## IrLaO6Sb (P312), point defect O_i (q = 0), 27-atom cell
HSE12s results
total magnetization of the cell: 3 μB
max. atomic spin moment ms: 0.730 μB

## AlMg2NaS4 (I-42m), point defect Mg_Al (q = 0), 64-atom cell
PBEsol+D3(BJ) results
total magnetization of the cell: 0.996 μB
max. atomic spin moment ms: 0.100 μB

## Se4SnV, point defect S_Se (next to 2 Sn and 1 V) in a sheet, 12.5% S
HSE06 results
total magnetization of the cell: 2.005 μB
max. atomic spin moment ms: 1.498 μB

## L12 Ni3Sn (Pm-3m), Ru substituting for Sn, 1 in 8
r2SCAN results
remark: doubtful
total magnetization of the cell: 5.95 μB

## gallium niobate (GaNbO4) (C2/m), point defect Zn_Ga, 25% Zn
PBEsol results
total magnetization of the cell: 0.987 μB
max. atomic spin moment ms: 0.206 μB

## Ga4P3Sb (R3m), neutral Ga-on-P antisite (site 2 of 3), 32-atom cell
r2SCAN results
remark: doubtful
total magnetization of the cell: 0.259 μB
max. atomic spin moment ms: 0.059 μB

## Mg3BN3 (P4/mmm), Ag substituting for Mg (4-fold site), 1 in 24
TASK results
total magnetization of the cell: 1 μB
max. atomic spin moment ms: 0.269 μB

## AlInO3 (R3), point defect V_In (q = 0) (3-fold site), 40-atom cell
PBEsol results
total magnetization of the cell: 3 μB
max. atomic spin moment ms: 0.462 μB